Simulation summary

compound & case & theory & remark & thermodynamic threshold (T = 0 K) [eV] \\
\hline
gas-phase dissociative electron attachment e⁻ + V(OH)(OEt)3 → V(OEt)3⁻ + OH & - & B2GP-PLYP-D3(BJ)//ωB97X-D3(BJ) & not checked against measurements & 3.42 \\
gas-phase ion-pair formation e⁻ + NiCl2(NCMe) → NiCl(NCMe)⁺ + Cl⁻ + e⁻ & NCMe: acetonitrile & CCSD(T)//ωB97X-D3(BJ) & not checked against measurements & 7.23 \\
the gas-phase dissociative electron attachment e⁻ + PMe2(SiMe3) → PMe(SiMe3)⁻ + CH3 & - & r2SCAN-D4//ωB97X-D3(BJ) & not checked against measurements & 1.53 \\
gas-phase ion-pair formation e⁻ + SeMe(NHtBu) → SeMe⁻ + NHtBu⁺ (rearranged) + e⁻ & - & PBE0-D3(BJ)//ωB97X-D3(BJ) & not checked against measurements & 5.54 \\